1. loss of one H from BH2OC(CH3)(CHC(CH3)(O))* to form BHOC(CH3)(CHC(CH3)(O))* and H* on iridium (211): harmonic transition-state theory on RPBE//rev-vdW-DF2 (remark: a bond is so stretched that an adsorbate may be little more than its pieces; a lower, chelated state may have been missed; the path may not begin at the reactant's pose; no saddle, as the path falls straight to the products) 200 °C forward rate constant, log10(k/s⁻¹) 10.3, 300 °C forward rate constant, log10(k/s⁻¹) 10.8, 400 °C forward rate constant, log10(k/s⁻¹) 11.1
2. reaction Rh(C2H4)2(Cp)* → Rh(cyclo[CCHCHCHCH])(C2H4)2* + H* on Rh(211) precovered with 1.7 (Cp) per nm², 1.78 nm² cell: harmonic transition-state theory on optB88-vdW//rev-vdW-DF2 (remark: the same calculation in rev-vdW-DF2 missed its lab check on clean surfaces' barriers; the layer rearranges into a higher form than its reference, and a lower one may exist; an adsorbate's ring lies on the surface, and has nearly left its metal; an adsorbed state may be short-lived; the search may have missed a lower arrangement of the layer; may be too fast, as any rise to the separated fragments isn't counted) 200 °C forward rate constant, log10(k/s⁻¹) 5.1, 300 °C forward rate constant, log10(k/s⁻¹) 6.6, 400 °C forward rate constant, log10(k/s⁻¹) 7.7
3. decomposition of surface-bound CH3CH2OH to surface-bound CH3CHOH and H on Mo(110) with 5.3 coadsorbed I atoms per nm², 1.12 nm² cell: harmonic transition-state theory on rev-vdW-DF2 (remark: this method missed its lab check on clean surfaces' barriers; the layer rearranges into a higher form than its reference, and a lower one may exist; the barrier may be too high, as the path starts above the reactants' lowest state) 200 °C forward rate constant, log10(k/s⁻¹) 2.9, 300 °C forward rate constant, log10(k/s⁻¹) 4.5, 400 °C forward rate constant, log10(k/s⁻¹) 5.7, log10 of the reverse rate coefficient in s⁻¹ per surface site at 300 °C, for unit coverages of the reacting species 7.5
4. decomposition of surface-bound RuOF4 to surface-bound RuOF3 and F on Ru(0001) with 23.6 coadsorbed B atoms per nm², 1.02 nm² cell: harmonic transition-state theory on rev-vdW-DF2 (remark: this method missed its lab check on clean surfaces' barriers; it may split as it lands; the layer has a lower arrangement that the search missed; the search may have missed a lower arrangement of the layer; may be too fast, as any rise to the separated fragments isn't counted) 200 °C forward rate constant, log10(k/s⁻¹) 9.3, 300 °C forward rate constant, log10(k/s⁻¹) 9.8, 400 °C forward rate constant, log10(k/s⁻¹) 10.2
5. the reaction Al(CH3)2Cl* + CuCl* → Al(CH3)2Cl2* + Cu* on Al/Cu-terminated θ-CuAl2(101): harmonic transition-state theory on r2SCAN+rVV10//rev-vdW-DF2 (remark: the same calculation in rev-vdW-DF2 missed its lab check on barriers; the surface itself rearranges; the path's real top is probably higher; only an estimate, as no saddle converged) log10 of the forward rate constant in site⁻¹ s⁻¹ at 200 °C and unit coverages 6.3, log10 of the forward rate constant in site⁻¹ s⁻¹ at 300 °C and unit coverages 7.3, log10 of the forward rate constant in site⁻¹ s⁻¹ at 400 °C and unit coverages 8.0, log10 of the reverse rate coefficient in s⁻¹ per surface site at 300 °C, for unit coverages of the reacting species 10.4
6. reaction Hf(cyclo[CCHCHCHCH])(NH)* → Hf(cyclo[CCHCHCHCH])* + NH* on Hf/N-terminated HfN(100): harmonic transition-state theory on RPBE//rev-vdW-DF2 200 °C forward rate constant, log10(k/s⁻¹) -12.4, 300 °C forward rate constant, log10(k/s⁻¹) -8.1, 400 °C forward rate constant, log10(k/s⁻¹) -5.1, log10 of the reverse rate coefficient in s⁻¹ per surface site at 300 °C, for unit coverages of the reacting species 7.4
7. splitting of surface-bound SiCl2 into adsorbed SiCl and one chlorine adatom on the silicon-terminated (110) face of Mo3Si precovered with 14.8 nitrogen atoms per square nanometer, 1.35 nm² cell: harmonic transition-state theory on optB88-vdW//rev-vdW-DF2 (remark: the same calculation in rev-vdW-DF2 missed its lab check on clean surfaces' barriers; the surface itself rearranges; the layer has a lower arrangement that the search missed; may include a further rebuilding of the surface) 200 °C forward rate constant, log10(k/s⁻¹) 5.5, 300 °C forward rate constant, log10(k/s⁻¹) 6.8, 400 °C forward rate constant, log10(k/s⁻¹) 7.7
8. decomposition of Ni(CH2CHCH2)2* to Ni(CH2CHCH2)(CH2CHCH)* + H* over Al/Ni-terminated NiAl(110) in the presence of coadsorbed CH3CH(CH2)CH3 (2.1 nm⁻²), 0.94 nm² cell: harmonic transition-state theory on optB88-vdW//rev-vdW-DF2 (remark: the same calculation in rev-vdW-DF2 missed its lab check on clean surfaces' barriers; may be too fast, as any rise to the separated fragments isn't counted) 200 °C forward rate constant, log10(k/s⁻¹) 10.4, 300 °C forward rate constant, log10(k/s⁻¹) 10.9, 400 °C forward rate constant, log10(k/s⁻¹) 11.3, log10 of the unblocked reaction probability per gas-surface encounter at 300 °C (no blocking by the layer) -0.4
9. reaction cyclo[CCCCHCH]* → CCHCHCC* on Al-terminated D023-ZrAl3(110): harmonic transition-state theory on optB88-vdW//rev-vdW-DF2 (remark: the same calculation in rev-vdW-DF2 missed its lab check on barriers) 200 °C forward rate constant, log10(k/s⁻¹) 4.4, 300 °C forward rate constant, log10(k/s⁻¹) 5.9, 400 °C forward rate constant, log10(k/s⁻¹) 7.0, decadic logarithm of the backward rate coefficient in s⁻¹ at 300 °C 6.6
10. reaction Ni(acac)2* → Ni(acac)* + acac* on Ni/Si-terminated NiSi(111) precovered with 2.6 Si per nm², 1.54 nm² cell, acac: acetylacetonate: harmonic transition-state theory on rev-vdW-DF2 (remark: this method missed its lab check on clean surfaces' barriers; DFT didn't follow the whole path; may be too fast, as any rise to the separated fragments isn't counted) 200 °C forward rate constant, log10(k/s⁻¹) 12.1, 300 °C forward rate constant, log10(k/s⁻¹) 12.2, 400 °C forward rate constant, log10(k/s⁻¹) 12.3, log10 of the reaction probability per incident gas molecule at 300 °C 0.0
11. the reaction Al(CH3CH(CH2)CH3)Cl2* → AlCl2* + CH3CH(CH2)CH3* on Al-terminated Ni2Al3(10-11): harmonic transition-state theory on RPBE//rev-vdW-DF2 200 °C forward rate constant, log10(k/s⁻¹) 0.4, 300 °C forward rate constant, log10(k/s⁻¹) 2.5, 400 °C forward rate constant, log10(k/s⁻¹) 4.0, log10 of the reverse rate coefficient in s⁻¹ per surface site at 300 °C, for unit coverages of the reacting species 3.2, log10 of the reaction probability per incident gas molecule at 300 °C -3.1